Simulation summary

tetragonal Hf4Fe3Cu in P4/mmm by r2SCAN => Hf–Fe nearest-neighbor distance 2.70 Å, Hf–Cu nearest-neighbor distance 2.80 Å
orthorhombic Y2ScSi2 in Immm by r2SCAN => distance between nearest silicon atoms 2.48 Å, Sc–Si nearest-neighbor distance 2.74 Å, Y–Si nearest-neighbor distance 3.04 Å
tetragonal PdSn5 in I4/mcm by r2SCAN => Pd–Sn nearest-neighbor distance 2.85 Å, distance between nearest tin atoms 3.02 Å
tetragonal Sc12RuAl3 in P4/mmm by r2SCAN => Sc–Ru nearest-neighbor distance 2.93 Å, distance between nearest scandium atoms 2.93 Å, Sc–Al nearest-neighbor distance 3.10 Å